[HSE06 at r²SCAN's lattice] alpha-quartz SiO2, F–Sn complex (F_O–Sn_Si), C1-symmetric defect with net charge 0: length of the defect's F-Si bond = 1.573 Å
[r²SCAN+rVV10] β-Si3N4(0001):F,NH (6.0 and 6.0 nm⁻²), surface F atom (bonded to Si, and to Al of the adsorbate; level with the adsorbate-free surface's top heavy atom) beside intact adsorbed AlMe2(OiPr), areal coverage of 0.67 per square nanometer (remark: at best metastable, as a reacted form is lower): d(F–Si) = 1.64 Å, distance from surface F to the bonded Al atom of the adsorbate = 1.98 Å